## Mo2Na8N4SO3 (P1)
vdW-DF-C09 results
calculated band gap: 2.25 eV

## Cu3Ag2Ru (P3m1), (0001)-plane biaxial strain: +2.4%
vdW-DF-C09 results
calculated band gap: 0.00 eV

## C12H12Br4CuN2 (P-1), (100)-plane biaxial strain: -0.8%
r²SCAN+rVV10 results
remark: doubtful: a missing or small moment may come from starting with too little spin, or none
calculated band gap: 0.00 eV

## NbV4Rh (F-43m), +1.5% uniaxial strain along [001]
PBEsol results
calculated band gap: 0.00 eV

## ZnAuPt2Ba4 (P-6m2), (11-20) biaxial strain, ε_∥ = +2.4%, ε_⊥ = 0
r2SCAN results
calculated band gap: 0.00 eV

## C16H8Br8GaS4Se8 (C2/c), ε_[001] = +0.5%, uniaxial
HISS results
calculated band gap: 0.00 eV

## V2Ca3O8 (C2/m)
HSE06 results
calculated band gap: 5.14 eV
measured: V2Ca3O8 (R3c): optical gap 3.5 eV (fundamental absorption boundary, optical absorption)

## C8H6CrSe4 (P-1)
LDA results
calculated band gap: 1.64 eV